Simulation summary

## rhombohedral ScB5N6 (R32, #155)
PBE+D3(BJ) results
volume: 9.5 Å³/atom

## orthorhombic YAl2N3 (Immm, #71)
rev-vdW-DF2 results
lowest optical phonon at the zone centre (negative if imaginary): -234.9 cm⁻¹

## hexagonal Ga2SeS (P-6m2, #187)
HSE06 results
calculated smallest direct gap: 1.988 eV

## orthorhombic In2AlP2Sb (Imm2, #44), at the lattice parameters of In2AlAs2Sb
PET-OMat-S (machine-learned potential) results
lowest optical phonon at the zone centre (negative if imaginary): 57.79 cm⁻¹

## monoclinic HfTi3O8 (Cm, #8), ε_biax = -0.5% in the (100) plane
PBE results
volume: 12.8 Å³/atom

## monoclinic HfPtS4 (P2/m, #10), +3% [100] uniaxial strain
HSE06@PBE results
calculated band gap: 1.34 eV

## Hf3ZrNb2N6 (P3m1)
r²SCAN+rVV10 results
density of states within about 0.4 eV of the Fermi level: 0.365 states/eV per atom

## monoclinic BaSb2 (P21/m, #11), +3% [010] uniaxial strain
PET-MAD-S 1.6 (machine-learned potential) results
volume: 36.6 Å³/atom

## H2MnFeO4 (Pmc21), at 2 GPa
SCAN results
net magnetic moment: 0.12 μB/atom

## orthorhombic ZrSi2O6 (C222, #21)
PBE results
longest distance from O to its first shell of neighbours: 1.633 Å

## cubic PbMoO3 (Pm-3m, #221), under an applied pressure of 20 GPa
PBE+SOC results
density of states within about 0.2 eV of the Fermi level: 0.400 states/eV per atom

## tetragonal AgIn2S4 (I4/mmm, #139)
PET-OMat-S (machine-learned potential) results
formation energy: 0.09 eV/atom